Calculated properties

With ωB97X-D3(BJ), we obtain for gaseous SiF3(O2CH)⁻ (doublet, anion of: trifluoro(formato)silane) a smallest angle subtended at silicon by its fluorine and oxygen neighbours of 92 deg, a largest F–Si–O bond angle of 167 deg and a ∠O–Si–O of 75 deg.